{"compound": "interstitial O near the interface of SiO2 with the ±c faces of 4H-SiC", "system": "2.2 Å into the 4H-SiC from interface 2, the C face, (000-1), of 4H-SiC against SiO2, bonded to 3 Si at charge +2, bonded to 1 C + 2 Si at charge -2", "method": "HSE", "remark": "one site in one model; involves a charge that breaks a bond of the interface's own", "integrated spin density in charge state -2 [μ_B]": 0.00, "O–C bond length, the shortest bond of the O atom, in charge state -2 [Å]": 1.405, "IAO charge of the O atom, charge state -2 [e]": -0.69}
{"compound": "O-decorated As vacancy near the Al2O3 interface on the As-terminated In0.5Ga0.5As(001) surface", "system": "d = 1.1 Å into In0.5Ga0.5As, interface 1: upper As-term. In0.5Ga0.5As(001)/Al2O3", "method": "HSE", "remark": "one site in one model", "integrated spin density in charge state 0 [μ_B]": 1, "O–Al bond length, the shortest bond of the O atom, in charge state 0 [Å]": 1.699, "IAO charge of the O atom, charge state 0 [e]": -0.91, "largest Hirshfeld-projected spin on any one atom, an Ga atom, charge state 0 [μ_B]": 0.38}